At the r²SCAN level, Nb3S4 in P6_3/m, No. 176 (at 300 kelvin) shows a cubic anharmonic force as a percentage of the harmonic force at classical thermal displacements of 15, a percent of heat-carrying phonon scattering due to four-phonon processes of 3 and a 100 × κ_C/(κ_P + κ_C) of 2.
According to r²SCAN, ZnGa2Se2S2 in C2, No. 5 (at 600 kelvin) has a cubic anharmonic force as a percentage of the harmonic force at classical thermal displacements of 25, a percent of heat-carrying phonon scattering due to four-phonon processes of 13 and a 100 × κ_C/(κ_P + κ_C) of 3.
At the r2SCAN+rVV10 level, anorpiment (arsenic trisulfide) (at 300 kelvin) shows a cubic anharmonic force as a percentage of the harmonic force at classical thermal displacements of 16, a percent of heat-carrying phonon scattering due to four-phonon processes of 12 and a 100 × κ_C/(κ_P + κ_C) of 9.
According to r2SCAN+rVV10, SmBr3 in Cmcm (at 300 K) has a cubic anharmonic force as a percentage of the harmonic force at classical thermal displacements of 18, a percent of heat-carrying phonon scattering due to four-phonon processes of 7 and a 100 × κ_C/(κ_P + κ_C) of 5.
At the r2SCAN+rVV10 level, 3R-WSe2 in R3m (at 600 K) shows a cubic anharmonic force as a percentage of the harmonic force at classical thermal displacements of 17, a percent of heat-carrying phonon scattering due to four-phonon processes of 5 and a 100 × κ_C/(κ_P + κ_C) of 0.00.
At the r²SCAN level, CuGaF6 in R-3 (at 300 K) shows a cubic anharmonic force as a percentage of the harmonic force at classical thermal displacements of 19, a percent of heat-carrying phonon scattering due to four-phonon processes of 6 and a 100 × κ_C/(κ_P + κ_C) of 3.
At the r2SCAN+U level, FeAlF6 in R-3, No. 148 (at 600 kelvin) shows a cubic anharmonic force as a percentage of the harmonic force at classical thermal displacements of 24, a percent of heat-carrying phonon scattering due to four-phonon processes of 18 and a 100 × κ_C/(κ_P + κ_C) of 15.
According to r2SCAN+rVV10, WMoTeSeS2 in P3m1, No. 156 (at 600 kelvin) has a cubic anharmonic force as a percentage of the harmonic force at classical thermal displacements of 17, a percent of heat-carrying phonon scattering due to four-phonon processes of 6 and a 100 × κ_C/(κ_P + κ_C) of 0.00.
At the r2SCAN+rVV10 level, aluminum oxychloride in Pmmn, No. 59 (at 600 kelvin) shows a cubic anharmonic force as a percentage of the harmonic force at classical thermal displacements of 17, a percent of heat-carrying phonon scattering due to four-phonon processes of 11 and a 100 × κ_C/(κ_P + κ_C) of 4.
According to r2SCAN+rVV10, MgGa2Te2Se2 in P1, No. 1 (at 300 kelvin) has a cubic anharmonic force as a percentage of the harmonic force at classical thermal displacements of 19, a percent of heat-carrying phonon scattering due to four-phonon processes of 8 and a 100 × κ_C/(κ_P + κ_C) of 1.
According to r²SCAN, Al5O6(BO3) in Cmc21 (at 600 K) has a cubic anharmonic force as a percentage of the harmonic force at classical thermal displacements of 17, a percent of heat-carrying phonon scattering due to four-phonon processes of 15 and a 100 × κ_C/(κ_P + κ_C) of 25.
At the r²SCAN level, Cu2MnGeS4 in I-42m, No. 121 (at 600 kelvin) shows a cubic anharmonic force as a percentage of the harmonic force at classical thermal displacements of 30, a percent of heat-carrying phonon scattering due to four-phonon processes of 29 and a 100 × κ_C/(κ_P + κ_C) of 8.